DFT results

Calculations on Mo<sub>3</sub>Nb<sub>2</sub>HfN<sub>6</sub> (space group #149) with MACE-MPA-0 (machine-learned potential) yield a bulk modulus K of 344 GPa.
Calculations on InBN<sub>2</sub> (space group #115) with optB88-vdW yield a volume per atom of 10 Å³/atom.
With HSE06 hybrid DFT, we obtain for Si<sub>5</sub>C<sub>3</sub>Ge<sub>2</sub> (space group #119) a volume per atom of 14 Å³/atom.
With PET-MAD-S 1.6 (machine-learned potential), we obtain for AlAgZr<sub>2</sub> (space group #123) (remark: without LO-TO splitting) a highest phonon wavenumber at q = 0 (without LO–TO splitting) of 311 cm-1.
Calculations on TlCaSbBr<sub>2</sub>Cl<sub>4</sub> (space group #5) (+1.5% [001] uniaxial strain) with DFT (PBEsol) yield a lowest optical phonon frequency at Γ (imaginary shown as negative) of 25.02 cm-1, a direction-averaged optical dielectric constant of 3.836 and a directionally averaged long-wavelength refractive index of 1.959.
With HSE06 hybrid DFT, we obtain for AgScSe2 (space group R-3m) a volume per atom of 27 Å³/atom.
Calculations on PtTiSSe<sub>3</sub> (space group #6) ((100)-plane biaxial strain: +1.5%, cell clamped out of plane) with DFT-LDA yield a mean density of states in a window of roughly ±0.2 eV centred on E<sub>F</sub> of 0.086 states/eV per atom.
Calculations on Zn<sub>3</sub>NiIr<sub>2</sub>Ti<sub>3</sub> (space group #189) with DFT (PBEsol) yield an electrical resistivity at 300 K of 115 μΩ cm.